A neutral Pt vacancy (VPt) (site 1 of 3) in tetragonal Ga$_{3}$Pt$_{4}$Sr$_{2}$Sb in P$\bar{4}$m2 (30-atom simulation cell) was studied in HSE06, where its density of states within about 0.4 eV of the Fermi energy equals 0.308 states/eV per atom.